Simulation summary

* SiH2I2/Si-terminated Mo3Si(110) with an O precoverage of 17.0 nm⁻², 1.35 nm² cell: rev-vdW-DF2 (remark: the surface itself rearranges; the layer rearranges into a lower form than its reference; it may split as it lands; the layer has a lower arrangement that the search missed; the search may have missed a lower arrangement of the layer; may include a further rebuilding of the surface) net Bader charge of the adsorbate 0.27 e, adsorption-induced work function change -1.30 eV, highest adsorbate normal-mode frequency (harmonic approximation) 2258 cm⁻¹
* N2 on the (110) surface of molybdenum precovered with 1.8 CH2CHCHCH2 species per nm², 1.12 nm² cell: rev-vdW-DF2 (remark: the layer has a lower arrangement that the search missed) net Bader charge of the adsorbate -1.44 e, adsorption-induced work function change 0.02 eV, highest adsorbate normal-mode frequency (harmonic approximation) 1108 cm⁻¹
* adsorbed CH4 on a hydroxylated α-Al2O3(0001) slab with 5.1 terminal OH and 5.1 bridging OH per square nanometre, coverage 0.73 per nm², intact: r2SCAN+rVV10 net Bader charge of the adsorbate 0.00 e, VL shift upon adsorption -0.01 eV
* Ru(C6H6)(tmm) adsorbed on Ru(0001) precovered with 7.5 NH per nm², 1.59 nm² cell, tmm: trimethylenemethane: rev-vdW-DF2 (remark: the layer has a lower arrangement that the search missed) net Bader charge of the adsorbate -0.33 e, adsorption-induced work function change 0.15 eV, highest adsorbate normal-mode frequency (harmonic approximation) 3130 cm⁻¹
* adsorbed CoCl on CoSi(100) (mixed Co/Si termination, H precoverage 15.4 nm⁻²), 1.17 nm² cell: rev-vdW-DF2 (remark: the program warned about an electronic state) net Bader charge of the adsorbate -0.34 e, adsorption-induced work function change 0.80 eV, highest adsorbate normal-mode frequency (harmonic approximation) 379 cm⁻¹
* Ni(CO)2 adsorbed on Si-terminated NiSi2(111) precovered with 15.6 Ni per nm², 1.15 nm² cell: rev-vdW-DF2 net Bader charge of the adsorbate -0.28 e, adsorption-induced work function change 0.42 eV, highest adsorbate normal-mode frequency (harmonic approximation) 1910 cm⁻¹
* RuO4 on mono-Cl-terminated Ge(100)-(2×1), both dimer atoms carrying one Cl each, coverage 0.78 per nm², intact: r2SCAN+rVV10 (remark: at best metastable, as a reacted form is lower in r2SCAN+rVV10; a bond of the surface opens) net Bader charge of the adsorbate -1.20 e, VL shift upon adsorption 0.11 eV
* Ir(cod)Cp adsorbed on Ir(211), cod: 1,5-cyclooctadiene: rev-vdW-DF2 (remark: an adsorbate's ring lies on the surface, and has nearly left its metal) net Bader charge of the adsorbate 0.25 e, change in work function due to adsorption of one adsorbate per 1.82 nm² -1.10 eV
* HCHO on the (111) surface of rhodium precovered with 3.0 PF3 species per nm², 1.01 nm² cell: rev-vdW-DF2 net Bader charge of the adsorbate -0.41 e, adsorption-induced work function change -0.15 eV, highest adsorbate normal-mode frequency (harmonic approximation) 2978 cm⁻¹
* atomic C on the mixed Al/Co-terminated CoAl(110) surface: rev-vdW-DF2 net Bader charge of the adsorbate -1.66 e, change in work function due to adsorption of one adsorbate per 0.91 nm² 0.01 eV, highest adsorbate normal-mode frequency (harmonic approximation) 869 cm⁻¹
* CH3CH(CH3)NCCH3 adsorbate on Al/Cu-terminated θ-phase CuAl2(101): rev-vdW-DF2 net Bader charge of the adsorbate -1.04 e, change in work function due to adsorption of one adsorbate per 1.41 nm² -0.72 eV, highest adsorbate normal-mode frequency (harmonic approximation) 3014 cm⁻¹
* SiMe3(NMe2) adsorbed on a free monolayer of MoSe2, coverage 0.66 per nm², intact: r2SCAN+rVV10 net Bader charge of the adsorbate -0.01 e, VL shift upon adsorption -0.19 eV
* NiCp(NO) adsorbed on Al/Ni-terminated NiAl(110) precovered with 2.1 CH3CH(CH2)CH3 per nm², 0.94 nm² cell: rev-vdW-DF2 net Bader charge of the adsorbate -1.67 e, adsorption-induced work function change -0.37 eV, highest adsorbate normal-mode frequency (harmonic approximation) 3157 cm⁻¹
* SiFI2 adsorbed on Si-terminated Mo5Si3(110): rev-vdW-DF2 net Bader charge of the adsorbate -0.45 e, change in work function due to adsorption of one adsorbate per 1.01 nm² -0.35 eV, highest adsorbate normal-mode frequency (harmonic approximation) 728 cm⁻¹
* BF3 adsorbed on Si(111), with one Cl on each top Si atom, coverage 0.87 per nm², intact: r2SCAN+rVV10 net Bader charge of the adsorbate -0.01 e, VL shift upon adsorption 0.01 eV
* Al(N(CH3)2)(MeCp) adsorbed on Al-terminated D023-ZrAl3(110): rev-vdW-DF2 net Bader charge of the adsorbate -0.70 e, change in work function due to adsorption of one adsorbate per 2.45 nm² -0.44 eV, highest adsorbate normal-mode frequency (harmonic approximation) 3120 cm⁻¹